amorphous Al₂O₃ on an amorphous In₃GaZn₂O₈ substrate, O vacancy with added N (charge -1; 0.1 Å into the amorphous In3GaZn2O8 from the interface; nearest its centre are N at 0.0 Å, Al at 1.8 Å and Ga at 1.9 Å) in a stack
functional: PBEsol on HSE06 geometries
remark: atoms' shifts narrowly missed their lab check; one small model of the interface
initial-state contribution to the defect-induced O 1s binding-energy shift ΔEB, averaged over 2 atoms at a distance of 3.3 Å from the defect center: -0.15 eV
defect-induced O 1s core-level binding-energy shift without final-state effects, for an individual atom 3.7 Å from the defect centre: -0.19 eV
defect-induced O 1s core-level binding-energy shift without final-state effects, for an individual atom 4.0 Å from the defect centre: 0.02 eV